Calculated properties

| Crystal | Symmetry | System | Functional | Remark | Result |
|---|---|---|---|---|---|
| tantalum tungsten sulfide (TaWS4) | P-6m2, #187 | -0.5% biaxial strain in the (0001) plane | PBE+D3(BJ) | - | density of states N(E) averaged over approximately EF ± 0.2 eV 0.387 states/eV per atom |
| LaMnZn2 | P4/mmm | -3% uniaxial strain along [100] | DFT (PBEsol) | - | density of states N(E) averaged over approximately EF ± 0.2 eV 0.781 states/eV per atom; degree of spin polarisation around EF -10.26 %; maximum spin magnetic moment on a single atom 3.305 Bohr magnetons; E(ε) − E(0) 1.339 meV per atom; longitudinal stress in uniaxial tension (+) or compression (−) -0.861 GPa |
| Th-Ni-Pb compound ThNiPb | P-62m, #189 | - | DFT (PBEsol) | - | density of states N(E) averaged over approximately EF ± 0.2 eV 0.820 states/eV per atom |
| Fe-Ni compound Fe2Ni | P-3m1, #164 | +1.5% biaxial strain in the (10-10) plane | DFT (PBE) | - | density of states N(E) averaged over approximately EF ± 0.2 eV 1.231 states/eV per atom; average vF 2.665 10⁵ m/s; degree of spin polarisation around EF -53.78 %; maximum spin magnetic moment on a single atom 2.461 Bohr magnetons |
| ordered Ba0.5Ca0.5NbO3 | P4/mmm, #123 | on the lattice of SrCaNb2O6 | WC | - | density of states N(E) averaged over approximately EF ± 0.2 eV 0.230 states/eV per atom |
| ordered LiTa0.5Nb0.5S3 | P4/m, #83 | - | r2SCAN meta-GGA | - | density of states N(E) averaged over approximately EF ± 0.2 eV 0.154 states/eV per atom |
| Co3Ti3Ge2Si | P-6, #174 | -1% biaxial strain in the (0001) plane | DFT (PBEsol) | - | density of states N(E) averaged over approximately EF ± 0.2 eV 0.726 states/eV per atom; E(ε) − E(0) 2.252 meV per atom; mean in-plane normal stress in the tension-positive convention -2.930 GPa |
| ReSeTe | P6_3mc, #186 | - | DFT-LDA | - | density of states N(E) averaged over approximately EF ± 0.2 eV 0.811 states/eV per atom |
| Ru | - | - | revPBE | - | density of states N(E) averaged over approximately EF ± 0.2 eV 0.856 states/eV per atom |
| SiTeI2 | C2/m, #12 | - | DFT-LDA | doubtful | density of states N(E) averaged over approximately EF ± 0.2 eV 0.283 states/eV per atom |
| gamma-TiH | P42/mmc | - | r2SCAN meta-GGA | - | density of states N(E) averaged over approximately EF ± 0.2 eV 0.467 states/eV per atom; average vF 2.853 10⁵ m/s |
| ordered Sn0.5Ge0.5STe | Pm, #6 | at 3 GPa | PBE+D3(BJ) | - | density of states N(E) averaged over approximately EF ± 0.2 eV 0.477 states/eV per atom |
| tin lead germanide (SnPbGe2) | R3m, #160 | - | PW91 | - | density of states N(E) averaged over approximately EF ± 0.2 eV 0.107 states/eV per atom |
| GeSi3C3Sn | P3m1, #156 | at 3 GPa | GFN1-xTB (tight binding) | - | density of states N(E) averaged over approximately EF ± 0.2 eV 0.393 states/eV per atom |
| Sn3Ge6Si | R3m | - | TPSS | - | density of states N(E) averaged over approximately EF ± 0.2 eV 0.041 states/eV per atom |
| ordered K0.5Na1.5Ga3 | I4mm, #107 | at 4.5 GPa | TPSS | - | density of states N(E) averaged over approximately EF ± 0.2 eV 0.051 states/eV per atom |
| hafnium nitride (Hf2N) | P4_2/mnm, #136 | +2.25% biaxial strain in the (001) plane | DFT (PBE) | - | density of states N(E) averaged over approximately EF ± 0.2 eV 0.412 states/eV per atom |
| CsCl-type RuZr | - | at 8 GPa | DFT (PBE) | - | density of states N(E) averaged over approximately EF ± 0.2 eV 0.295 states/eV per atom |
| copper tin oxide (CuSnO2) | P4mm, #99 | - | rev-vdW-DF2 | doubtful: two programs disagree under rev-vdW-DF2 | density of states N(E) averaged over approximately EF ± 0.2 eV 0.434 states/eV per atom; average vF 3.280 10⁵ m/s |
| mercury oxide (Hg2O) | Pn-3m, #224 | on the lattice of Ag2O | DFT (PBE) | - | density of states N(E) averaged over approximately EF ± 0.2 eV 0.372 states/eV per atom |
| Pt2AgZn | Pmmm | - | DFT (PBEsol) | - | density of states N(E) averaged over approximately EF ± 0.2 eV 0.345 states/eV per atom; average vF 7.970 10⁵ m/s; Voigt–Reuss–Hill shear modulus 49.01 GPa; VRH-averaged elastic modulus E 135.7 GPa; ν (Hill average) 0.384; polycrystalline longitudinal elastic wave velocity vl 4.072 km/s |
| CrGe2S3 | Immm, #71 | +2.4% uniaxial strain along [001], other dimensions held | DFT-LDA | - | density of states N(E) averaged over approximately EF ± 0.2 eV 0.266 states/eV per atom; degree of spin polarisation around EF 99.31 %; maximum spin magnetic moment on a single atom 3.930 Bohr magnetons |
| TiPdSi2 | P21/m | -1.2% biaxial strain in the (100) plane | TPSS | - | density of states N(E) averaged over approximately EF ± 0.2 eV 0.324 states/eV per atom |
| YGa3 | Pm-3m | on the lattice of YAl3 | optB88-vdW | - | density of states N(E) averaged over approximately EF ± 0.2 eV 0.421 states/eV per atom; Voigt–Reuss–Hill shear modulus 36.30 GPa; VRH-averaged elastic modulus E 92.66 GPa; C11 117.0 GPa; C12 44.95 GPa; C44 36.47 GPa |